Simulation summary

formula; space group; case; functional; remark; result
zirconium monosilicide (ZrSi); No. 63; off-center Cl on Si's site; LAK + defect scattering theory; not checked against measurements; direction-averaged residual resistivity per atomic percent in the dilute limit 32.3 μΩ cm per at.%
gas-phase reaction TiCl3(OiPr) → TiHCl3 + Me2CO; -; -; ωB97M(2)//PBE0-D3(BJ); not checked against measurements; molar enthalpy of reaction, Δ_rH_m, at 298 K 252.7 kJ mol⁻¹
interstitial oxygen in low-density amorphous InGaZnO4 (5.53 g/cm³); -; Fermi level at the conduction band minimum, against ½O2; HISS; "a learned potential made the glass; not checked against measurements, and a related check on crystals missed"; "σ(E_f) over sites, q = 0 0.28 eV; σ(E_f) over sites, q = -2 0.49 eV"
monoclinic (P21/c) HfO2 with Al on 6.25% of the cation sites and Ta on 6.25% of the cation sites; -; clamped to the polar phase's (001) plane at +2% biaxial strain, in its own lowest orientation, one quasi-random Hf28Al2Ta2O64 cell; DFT (PBEsol); not checked against measurements; "average clamped static dielectric constant 18.9; clamped static ε⊥ with the long axis and the twofold axis in-plane 21.4; average ion-clamped dielectric constant ε∞ 4.94; smallest principal component of the clamped static dielectric tensor 15.9; intermediate principal low-frequency dielectric constant at constant strain, ionic plus electronic 19.2; largest eigenvalue of the static dielectric tensor at fixed strain 21.5"
gaseous InMe(iPr); -; name: isopropyl(methyl)indium; B2GP-PLYP-D3(BJ)//ωB97X-D3(BJ); not checked against measurements; "vertical ionization energy 6.56 eV; adiabatic ionization energy 5.65 eV; electron affinity (vertical) 0.88 eV; adiabatic electron affinity Eea 1.26 eV; vertical detachment energy (VDE) of the anion 1.46 eV"
gaseous Co(acac)2; -; acac: acetylacetonato; PBE0-D3(BJ); -; "central-atom-to-ligand Co-O distance 1.932 Å; IAO net atomic charge on the central cobalt atom 1.36 e; Q_Bader of the central Co 1.41 e"
*CH3N(CH)CH3 + *O → *CH3N(C)CH3 + *OH on W(110); -; -; harmonic transition-state theory on optB88-vdW//rev-vdW-DF2; the same calculation in rev-vdW-DF2 missed its lab check on barriers; "log10 k_fwd (s⁻¹ per site, unit coverages) at 200 °C 1.1; log10 k_fwd (s⁻¹ per site, unit coverages) at 300 °C 3.2; log10 k_fwd (s⁻¹ per site, unit coverages) at 400 °C 4.7; log10 of the site-normalized backward rate constant in s⁻¹ at unit coverages, 300 °C 9.1"
C2H5* → CH3* + CH2* on the N-terminated ε-TaN(10-11) surface; -; -; harmonic transition-state theory on optB88-vdW//rev-vdW-DF2; the same calculation in rev-vdW-DF2 missed its lab check on barriers; "200 °C forward rate constant, log10(k/s⁻¹) 1.6; 300 °C forward rate constant, log10(k/s⁻¹) 3.7; 400 °C forward rate constant, log10(k/s⁻¹) 5.3; log10 of the site-normalized backward rate constant in s⁻¹ at unit coverages, 300 °C -2.7"
gaseous Rh(CO)(PF3); -; name: carbonyl(trifluorophosphine)rhodium; ωB97M-V//ωB97X-D3(BJ); -; energy change on structural relaxation of the anion after vertical electron attachment -0.61 eV
B2 ScCu; No. 221; r2SCAN structure; LAK + Boltzmann transport with a constant mean free path; the same calculation in r2SCAN missed its lab check; "apparent carrier conc. n_Hall at 295 K (from magnitude of avg. RH) 16.3 ×10²² cm⁻³; Hall mobility at 295 K normalized to a 1 nm mean free path 0.432 cm²/Vs"
amorphous multicomponent oxide with In, Ga and Zn cations in a mole ratio of 1:2:1; -; Ga atom (bonded to 5 O at 1.88 to 2.04 Å) (the higher in coupling of 2 such), defect-free, quenched sample 4; LAK on r2SCAN geometries; "such values missed their lab check; a learned potential made the glass"; ⁷¹Ga quadrupole coupling C_Q (eQV_zz/h) 14.8 MHz
BH3 adsorbed on the Cu(111) surface; -; -; RPBE//rev-vdW-DF2; the same calculation in rev-vdW-DF2 missed its lab check on binding energies; "free energy of adsorption with harmonic vibrational contributions at 200 °C and 10 Pa 0.30 eV; free energy of adsorption with harmonic vibrational contributions at 300 °C and 10 Pa 0.54 eV; free energy of adsorption with harmonic vibrational contributions at 400 °C and 10 Pa 0.77 eV"
Sc-substituted polar orthorhombic Hf0.5Zr0.5O2 with Sc on 6.25% of cation sites, having compensating vacancies on 1.56% and uncompensated vacancies on 3.12% of its O sites; -; stress-free, one quasi-random Hf15Zr15Sc2O61 cell, lowest unconstrained path found for polarization reversal in 32 formula units; HSE06 on r2SCAN+rVV10 geometries; -; theoretical VBM–CBM gap (at the transition state) 2.1 eV
amorphous multicomponent oxide with In, Ga and Zn cations in a mole ratio of 4:1:1; -; "O atom (bonded to 2 In and 2 Ga; 3.67 Å from the defect) at an O vacancy (charge 0; the missing O was bonded to 4 In; nearest metals In at 1.6 Å, In at 2.0 Å, In at 2.2 Å, In at 2.6 Å and Ga at 3.7 Å)"; HSE06 on r2SCAN geometries; "such values missed their lab check; a learned potential made the glass; it may ionize in a larger cell; the sign means little, as η is near 1"; ¹⁷O quadrupolar coupling constant C_Q -2.97 MHz
AlN(0001) with 3/4 ML NH2 and 1/4 ML NH3 on the top-layer Al atoms; -; acetylacetone (enol) adsorbed, 1.00 nm² cell; transition-state theory on optB88-vdW//r2SCAN+rVV10; "not checked against measurements; the polar slab has an unscreened field"; "molecular desorption activation energy from the local Arrhenius slope at 250 °C 0.61 eV; log10 of the first-order rate constant for molecular desorption in s⁻¹ at 150 °C 9.6; log10 of the first-order rate constant for molecular desorption in s⁻¹ at 250 °C 11.0; log10 of the first-order rate constant for molecular desorption in s⁻¹ at 350 °C 11.9; log10 of the first-order rate constant for molecular desorption in s⁻¹ at 450 °C 12.5"
one Mo atom on free-standing graphene with a divacancy whose 4 rim atoms are alternately substituted by N and O; -; -; rev-vdW-DF2 on r2SCAN+rVV10 geometries; "the same calculation in r2SCAN+rVV10 missed its lab check; a lower state that displaces an atom of the sheet isn't counted"; "adsorption energy at the most stable site, relative to the isolated atom (positive = bound) 4.60 eV; lowest-energy-site energy with respect to an adatom on the pristine monolayer -4.24 eV"